formula & symmetry & case & method & remark & E_surf [J/m2] \\
\hline
LiOsO3 & R-3c & (11-20) surface, 10.2 Å film & MACE-MPA-0 (machine-learned potential) & - & 1.26 \\
wurtzite AlSb & P63mc & (10-10) surface, 15.0 Å film & PBEsol & - & 0.55 \\
NiCuAl & P3m1, #156 & (11-20) face, 5.4 Å thick film & PET-OMat-S (machine-learned potential) & - & 1.51 \\
NiAl3 & P2_1/m, #11 & (010) face, 7.2 Å thick film & PBEsol & - & 1.35 \\
YCuTe2 & P3m1, #156 & (11-20) face, 6.4 Å thick film & PET-OMat-S (machine-learned potential) & - & 0.46 \\
RuCoAl & Cmcm, #63 & (001) face, 8.5 Å thick film & PBEsol & - & 2.08 \\
ordered Cd0.25Zn0.75O & Cm, #8 & (010) face, 5.0 Å thick film & PBEsol & - & 0.94 \\
PtSn4 & Ccce, #68 & (001) face, 13.1 Å thick film & PBE & - & 0.59 \\
NiAl6 & R-3m, #166 & (11-20) face, 4.2 Å thick film & LDA & doubtful: it includes the strain energy of another functional's geometry & 1.39 \\
VMoGe4 & P2_1/m, #11 & (010) face, 6.9 Å thick film & PET-OMat-S (machine-learned potential) & - & 1.52 \\
ordered Ga0.4Al0.6P & Cm, #8 & (010) face, 7.7 Å thick film & r²SCAN & - & 0.98 \\
cubic SbNa3 & Fm-3m & (110) surface, 10.7 Å film & PBE & - & 0.33 \\
ordered Hf0.5Zr0.5O2 & P2_1, #4 & (100) face, 5.0 Å thick film & PBEsol & - & 1.58 \\
TiNbRu2 & Fm-3m & (110) surface, 6.6 Å film & r²SCAN & doubtful: it includes the strain energy of another functional's geometry & 2.33 \\
WPt3 & I4/mmm & (100) surface, 5.9 Å film & PBE & - & 2.40 \\
Te & P3121 & (0001) surface, 8.0 Å film & r2SCAN+D3(BJ) & doubtful: it includes the strain energy of another functional's geometry & 0.69 \\
Li3Ga2 & R-3m, #166 & (0001) face, 18.4 Å thick film & r²SCAN & - & 2.03 \\
ZnSnO3 & C2/m, #12 & (001) face, 22.6 Å thick film & SevenNet-l3i5 (machine-learned potential) & - & 0.78 \\
GePb2 & I-4m2, #119 & (100) face, 7.0 Å thick film & PW91 & doubtful: it includes the strain energy of another functional's geometry & 0.36 \\
Au3CuSn4 & P-3m1, #164 & (10-10) face, 7.4 Å thick film & PBEsol & - & 0.79 \\
β-Y2Si2O7 & - & (110) face, 10.8 Å thick film & SevenNet-0+D3(BJ) (machine-learned potential) & - & 1.22 \\
NbSiC2 & R3m, #160 & (11-20) face, 8.0 Å thick film & PBE & doubtful: it includes the strain energy of another functional's geometry & 1.71 \\
Th2S3-type Ti2O3 & - & (100) face, 3.9 Å thick film & MACE-MPA-0+D3(BJ) (machine-learned potential) & - & 1.29 \\
Li2BiNbO6 & R-3, #148 & (11-20) face, 7.7 Å thick film & MACE-MPA-0 (machine-learned potential) & - & 0.72 \\